Computed values

formula & symmetry & system & theory & E$_{vac}$ − E$_{CBM}$ [eV] \\
\hline
Ba2UO2(PO4)2 & P-1 & (001) surface, ending in P over O, from the bulk band edges & DFT (r2SCAN) & 5.5 \\
C$_{6}$H$_{2}$Cl$_{4}$InN$_{2}$S$_{4}$(110) slab & Cmcm, #63 & top layer Cl (out of N$_{2}$H$_{2}$Cl), then 2 Cl (out of S$_{2}$Cl$_{2}$), In, 2 S (out of S$_{2}$Cl$_{2}$), N$_{2}$H$_{2}$ (out of N$_{2}$H$_{2}$Cl) and C$_{4}$Cl, from the bulk band edges & r2SCAN+rVV10 & 6.3 \\
Cu$_{4}$SrS$_{3}$(001) slab & Cmcm, #63 & top layer Cu, then S, from the bulk band edges & hybrid DFT (HSE06) & 4.9 \\
Sr(H2PO2)2 & C2/c & (100) surface, ending in 2 H over P, from the bulk band edges & r2SCAN+rVV10 & 0.3 \\
GdAl22O34 & P-1 & (001) surface, ending in 2 Al over 8 O, from the bulk band edges & DFT (r2SCAN) & 2.8 \\
UO2(SeO3) & P21/m & (10-1) surface, ending in 2 O over O2Se, from the bulk band edges & hybrid DFT (HSE06) & 5.0 \\
rhombohedral perovskite lanthanum aluminium oxide(10-11) slab & - & top layer a half layer of LaO, then O, from the bulk band edges & DFT (r2SCAN) & 1.8 \\
Bi2Cu2O2TeSe & P4mm & (100) surface, ending in BiCuOSe over BiCuOTe, from the bulk band edges & DFT (r2SCAN) & 3.9 \\
FeMnSi$_{2}$O$_{6}$(001) slab & C2/c, #15 & top layer O, then O and O, from the bulk band edges & r2SCAN+U & 2.6 \\
C6H12N2NiO6 & P21 & (101) surface, ending in H (out of CH) over OH3 (out of CONH3), H, half a plane of H, H, CN (out of CONH3), CN, CH, 2 H, C (out of CH) and Ni, from the bulk band edges & r2SCAN+U+rVV10 & 1.6 \\
C8H9CoNO6 & P-1 & (010) surface, ending in H over H, O and H, from the bulk band edges & r2SCAN+rVV10 & 2.9 \\
Ag$_{2}$BaS$_{2}$(0001) slab & P-3m1, #164 & top layer Ag, then S, from the bulk band edges & hybrid DFT (HSE06) & 3.6 \\